DFT results

| Crystal | Symmetry | Case | Functional | Remark | Result |
|---|---|---|---|---|---|
| octafluorocyclobutane adsorbed on Si(100)-(2×1), with one Cl on each dimer atom | - | coverage 0.85 per nm², intact | r2SCAN+rVV10 | not checked against measurements | adsorption energy, negative when adsorption is favourable -0.25 eV |
| surface decomposition of AlClF* to AlF* + Cl* on the Al termination of Al3Ta(110) | - | - | harmonic transition-state theory on rev-vdW-DF2 | this method missed its lab check on barriers | log10(kf/s⁻¹) at 200 °C 4.8; log10(kf/s⁻¹) at 300 °C 6.1; log10(kf/s⁻¹) at 400 °C 7.0; log10 of the backward rate constant in site⁻¹ s⁻¹ at 300 °C and unit coverages 10.4 |
| Co | P6_3/mmc, #194 | cleavage through a sheet of Ti on Co sites in the (0001) plane, 4.78 Ti per nm² or 1 per 4 primitive cells of the plane, neutral cell, cut between atomic planes 1.98 Å apart | r2SCAN on rescaled PBEsol geometries | not checked against measurements | relaxed W_sep (total for the two surfaces) 4.29 J/m^2 |
| the gas-phase reaction cyclo[CH2CHCHCH2CHCHCHCH] → cyclo[CHCHCHCHCHCHCHCH] + H2 | - | - | r2SCAN+rVV10//PBE0-D3(BJ) | not checked against measurements | ΔrH(298 K) 94.6 kJ mol⁻¹ |
| (001) facet of SnF4 | - | ligand transfer F* + SiCl4 → Cl* + SiFCl3, which hands Cl to a top Sn atom (originally bonded to 6 F), 1.65 nm² cell | transition-state theory on ωB97M-V//r2SCAN+rVV10 | r2SCAN+rVV10 missed its lab check on barriers | log10(rate/s⁻¹) per free site, from the gas at 1 Torr and 150 °C -8.6; log10(rate/s⁻¹) per free site, from the gas at 1 Torr and 250 °C -6.8; log10(rate/s⁻¹) per free site, from the gas at 1 Torr and 350 °C -5.6; log10 k (k in s⁻¹) at 150 °C, starting from the adsorbed state -0.9; log10 k (k in s⁻¹) at 250 °C, starting from the adsorbed state 1.5; log10 k (k in s⁻¹) at 350 °C, starting from the adsorbed state 3.1 |
| gas-phase dissociation Rh(Me-amd)(cod) → Rh(Me-amd) + cod | - | Me-amd: N,N'-dimethylacetamidinato, cod: 1,5-cyclooctadiene | r2SCAN-D4//ωB97X-D3(BJ) | not checked against measurements; a ground state's spin is unsure | dissociation energy at 0 K 4.15 eV |
| single Zn adatom on a (1×1) Zn monolayer on Cu(100) | - | - | transition-state theory on PBEsol with r2SCAN+rVV10's prefactor | not checked against measurements; the added element's arrangement is assumed; the prefactor is assumed, and may be tenfold off; only a scale, as the barrier is under 3 kT | adatom-surface atom exchange rate per path at 400 °C 2.6e+11 s⁻¹ |
| added molybdenum atom in borosilicate glass with B:Si = 4:15 | - | mean over cells' lowest sites | r2SCAN+rVV10 on r2SCAN geometries | not checked against measurements; the glass is a bond-switching model; inside a band | transition level ε(+3/+2) measured from the VBM -0.18 eV |
| WSi2 | I4/mmm, #139 | C11b structure, under a constant hydrostatic tension of 2 GPa, in tension along [001], other stresses relaxed, stress and strain counted from the hydrostatic state | RPBE | past the first instability in r2SCAN | σ_true (tension, ε = 10%) 28.5 GPa; σ_true (tension, ε = 12.5%) 30.8 GPa; σ_true (tension, ε = 15%) 31.9 GPa; σ_true (tension, ε = 17.5%) 32.3 GPa; σ_true (tension, ε = 20%) 31.5 GPa; σ_true (tension, ε = 22.5%) 30.4 GPa |
| indium gallium oxide (amorphous, 3 In per 1 Ga) | - | In atom (bonded to 6 O at 2.07 to 2.65 Å), defect-free, quenched sample 1 | r2SCAN with semicore states | such values missed their lab check, which had only other elements; a learned potential made the glass | ¹¹⁵In nuclear quadrupole coupling constant (C_Q) -240 MHz |
| InGaZnO4 with an amorphous structure | - | 24 Ga atoms, defect-free, quenched sample 6 | HSE06 on r2SCAN geometries | such values missed their lab check; a learned potential made the glass | average magnitude of the ⁷¹Ga quadrupole coupling constant C_Q over all Ga atoms 15.5 MHz; mean absolute value of C_Q (eQV_zz/h) for ⁷¹Ga in the 10 GaO4 units 14.5 MHz; mean absolute value of C_Q (eQV_zz/h) for ⁷¹Ga in the 12 GaO5 units 16.9 MHz |
| gas-phase reaction S(OMe)2 → S(OMe) + OMe | - | - | ωB97M(2)//PBE0-D3(BJ) | not checked against measurements | bond dissociation enthalpy at 298 K 269.3 kJ mol⁻¹ |
| reaction Ru(EtCp)(dmpd)* → Ru(EtCp)* + dmpd* on Ru(0001) precovered with 0.6 (EtCp) per nm² | - | 1.59 nm² cell, dmpd: 2,4-dimethylpentadienyl | harmonic transition-state theory on optB88-vdW//rev-vdW-DF2 | the same calculation in rev-vdW-DF2 missed its lab check on clean surfaces' barriers; only an estimate, as no saddle converged; may be too fast, as any rise to the separated fragments isn't counted | log10(kf/s⁻¹) at 200 °C 6.4; log10(kf/s⁻¹) at 300 °C 7.9; log10(kf/s⁻¹) at 400 °C 9.0 |
| gaseous Co(C12H13)2 (C12H13 has SMILES Cc1cc2c(C)ccc(C)[c-]2c1) | - | from the crystal with space group P-1, 1 formula unit per primitive cell | rev-vdW-DF2 | - | permanent electric dipole moment (μ) 0.00 D; average cobalt–carbon bond length 2.101 Å |
| reaction MoH2Cp2(g) + 5 N2H4(g) → Mo(s) + 10 HCN(g) + 11 H2(g) | - | - | ωB97M-V with measured sublimation enthalpies | this method missed its lab check | ΔH_rxn(298 K) 6.97 eV |
| adlayer of chd on Ru/Si-terminated CsCl-type RuSi(110) | - | 0.97 nm² cell, chd: 1,3-cyclohexadiene | optB88-vdW//rev-vdW-DF2 | not checked against measurements; a forced packing, past saturation | adsorption energy per adsorbate averaged over the adlayer, 4.1 per square nanometre, negative if bound -0.41 eV |
| an adlayer of EtCp on Ir(211) | - | 1.82 nm² cell | rev-vdW-DF2 | - | work function Φ at 2.2 nm⁻² 3.84 eV; mean Bader partial charge summed over each adsorbate, at 2.2 adsorbates per square nanometer -0.18 e; work function Φ at 2.7 nm⁻² 3.68 eV; mean Bader partial charge summed over each adsorbate, at 2.7 adsorbates per square nanometer -0.23 e; work function Φ at 3.3 nm⁻² 3.66 eV; mean Bader partial charge summed over each adsorbate, at 3.3 adsorbates per square nanometer -0.24 e |
| Σ3 [1-10]((55-1)/(117)) asymmetric tilt GB of fcc Rh | - | - | DFT-r2SCAN | - | distance from the centre of the largest interstitial void to the nearest atomic nucleus 2.03 Å |
| dehydrated amorphous SiO2 with strained, exposed Si sites and 1.4 free OH/nm² | - | Cl atom (bonded to Mo; Cl-Mo 2.30 Å; one of 2 alike) of intact adsorbed MoOCl4, coverage 0.69 per nm² | r2SCAN ΔSCF on r2SCAN+rVV10 geometries | not checked against measurements; one small patch, and a learned potential made the glass; the surface is metastable, as it has a lower form; at best metastable, as a reacted form is lower; less sure, as electrons probably drifted into a level that the hole pulls down | Cl 2p3/2 core-electron binding energy shift (ΔCEBE) relative to Cl bound to Mo in an isolated MoOCl4 molecule -0.33 eV; screening contribution to the Cl 2p3/2 binding energy shift with respect to Cl bound to Mo in gaseous MoOCl4 -0.87 eV |
| hydrogenated silicon-rich silicon nitride (SRN, a-SiN:H, H atomic fraction 13%) represented by Si52N56H16 | - | reaction Si-H + HF → Si-F + H2 of one molecule with one Si-H bond, lowest found in a search over such bonds | PBE0-D3(BJ) on r2SCAN+rVV10 geometries | barely checked against measurements; the glass is a bond-switching model; probably about 0.2 eV too low, to judge by coupled cluster on molecules | relative TS energy ΔETS (w.r.t. the gas-phase reactant and guest-free glass) 0.66 eV |
| H-terminated Ge(111) | - | reaction SiHSiH3(g) + H* → SiH2(SiH3)* (insertion in a surface bond) at a surface Ge atom, 1.25 nm² cell | RPBE//r2SCAN+rVV10 | not checked against measurements; a structure isn't fully relaxed | energy of reaction, from isolated reactants to product -2.43 eV |
| otherwise H-covered Si0.5Ge0.5(001)-2×1, strained to the lattice of Si (−2.0%) | - | reaction Ge2H6(g) → GeH3* + GeH3* (dissociative adsorption; GeH3 goes to the Si atom and GeH3 to the Ge atom) at the two atoms of one dimer (bare Si and bare Ge), 2.36 nm² cell | r2SCAN+rVV10 | one random arrangement of the alloy; other bonds change too; the product isn't quite the equation's | zero-point energy correction to the reaction energy from the separated reactants to the product -0.02 eV |
| oxidation of the Ge–Ge bond in the germanium cluster model GeF3–GeH3 by HO2⁻ in aqueous solution | - | 3 further explicit waters, etchant at 1 mol/L, multistep oxidation | PBE0-D3(BJ)/SMD//B3LYP-D4 | this method missed its lab check | Gibbs free energy of the fifth intermediate (adduct) relative to the separated reactants at 25 °C 12.7 kJ mol⁻¹; Gibbs energy of the sixth transition state relative to the separated reactants (Ge-O forms, Ge-Ge breaks and Ge-O breaks, 25 °C) 21.7 kJ/mol; Gibbs energy of the sixth intermediate relative to the separated reactants (with the bond broken and nothing in its place, 25 °C) -50.5 kJ/mol; Gibbs energy of the seventh transition state relative to the separated reactants (Ge-O forms, O-O breaks and H transfer, 25 °C) 15.7 kJ/mol; relative Gibbs energy of the post-reaction complex (25 °C, separated reactants as zero) -413.4 kJ mol⁻¹ |
| bixbyite In2O3 | - | Sn substitutional on In complexed with an In vacancy (Sn_In–V_In), charge -1, spin 1/2, on the In site with 6 O at a mean 2.18 Å and the In site with 6 O at a mean 2.19 Å, about C1 symmetry, nucleus: O with 3 In at 2.20 to 2.28 Å, with the most spin | r2SCAN on HSE06 geometries | this charge is never the stable one; in a test radical the isotropic part was over 25% off the all-electron value | Fermi contact hyperfine coupling a_iso of ¹⁷O -91.3 MHz; anisotropic part b of the ¹⁷O hyperfine interaction (A∥ = a_iso + 2b) -112 MHz |
| CH3CH2CH3 on the Ni/Si-terminated NiSi(010) surface (b < a < c setting) | - | - | detailed balance with unit sticking on optB88-vdW//rev-vdW-DF2 | the same calculation in rev-vdW-DF2 missed its lab check on binding energies | base-10 logarithm of the desorption rate constant in s⁻¹ at 200 °C 11.3; base-10 logarithm of the desorption rate constant in s⁻¹ at 300 °C 11.9; base-10 logarithm of the desorption rate constant in s⁻¹ at 400 °C 12.3 |
| gas-phase dissociation RhMe(CO)2 → RhMe(CO) + CO | - | - | CCSD(T)//ωB97X-D3(BJ) | not checked against measurements | dissociation energy at 0 K 1.43 eV |
| surface reaction CH3N(CH)CH3_ads → CH3N(C)CH3_ads + H_ads on RhAl(110), Al/Rh termination | - | - | rev-vdW-DF2 | - | C-H bond length in the transition state (breaking bond) 1.46 Å; magnitude of the imaginary frequency at the transition state in the rigid-slab approximation 611 cm-1; total net Bader charge of the adsorbed species in the TS geometry -0.16 e; ZPE correction to Ea,fwd -0.14 eV |
| a-SiOₓ (x = 1.75, Si40O70 model) | - | reaction Si-Si + HF → Si-F + H-Si of one molecule with one Si-Si bond, at one 2.37 Å bond picked for a low transition state, with the attacked Si bonded to 3 O and 1 Si, and the leaving Si to 3 O and 1 Si at angles of 107°, 110° and 112° to the bond | PBE0-D3(BJ) on r2SCAN+rVV10 geometries | not checked against measurements; the glass is a bond-switching model | initial-state energy (molecule next to the bond) referenced to the free gas and the bare glass -0.38 eV |
| polar orthorhombic HfO2 | Pca2_1, #29 | N substitutional on O (N_O), charge +2, spin 1/2, on the O site with 3 Hf at a mean 2.10 Å, about C1 symmetry | PBEsol on HSE06 geometries | the electron may be partly the host's own | integrated spin density summed over all Hf sites 0.02 electrons; integrated spin density summed over all N sites 0.68 electrons; integrated spin density summed over all O sites 0.29 electrons |
| the gas-phase dissociative electron attachment e⁻ + GeF(OH) → GeF + OH⁻ | - | - | B2GP-PLYP-D3(BJ)//ωB97X-D3(BJ) | not checked against measurements | 0 K thermochemical limit for the reaction 2.88 eV |
| gaseous Ti(OEt)2 | - | name: diethoxotitanium | binary-encounter-Bethe (BEB) theory on Hartree-Fock orbitals with an ωB97M-V threshold | not checked against measurements; Hartree-Fock's electronic state may differ from DFT's | electron-impact TICS at 50 eV 16.0 Å²; electron-impact TICS at 70 eV 17.3 Å²; electron-impact TICS at 100 eV 17.2 Å²; electron-impact TICS at 200 eV 14.1 Å²; electron-impact TICS at 500 eV 8.49 Å²; electron-impact TICS at 1000 eV 5.20 Å² |
| gas-phase reaction MgCp(NH2) → MgCp + NH2 | - | - | ωB97M-V//PBE0-D3(BJ) | not checked against measurements | bond dissociation enthalpy at 298 K 358.5 kJ mol⁻¹; Gibbs free energy of reaction at 298 K and 1 bar 323 kJ mol⁻¹; Gibbs free energy of reaction at 500 K and 1 bar 298 kJ mol⁻¹; Gibbs free energy of reaction at 700 K and 1 bar 273 kJ mol⁻¹ |